DFT results

compound & space group & system & method & result \\
\hline
RuGaAl & Fdd2 & temperature: 300 & r²SCAN & κ$_{ph}$ ∥ c (300 K, BTE, r2SCAN) 9.73 W m-1 K-1; relative increase in r²SCAN κ$_{lat}$ at T = 300 K on removing phonon-isotope scattering 2.5 % \\
Ta$_{2}$BeSiO$_{8}$ & #119 & temperature: 300 & r²SCAN & κ$_{ph}$ ∥ c (300 K, BTE, r2SCAN) 12.74 W m-1 K-1 \\